DFT results

When Sc<sub>5</sub>HfNi<sub>6</sub> [#71] is calculated with DFT-r2SCAN, the mean Bader charge (Sc) is 1.49 e, the mean Bader charge (Hf) is 1.39 e and the mean Bader charge (Ni) is -1.48 e.
We ran r²SCAN+rVV10 on La<sub>2</sub>CuSe [#63] and found that its mean Bader charge (La) is 1.36 e, its mean Bader charge (Cu) is -1.20 e and its mean Bader charge (Se) is -1.51 e.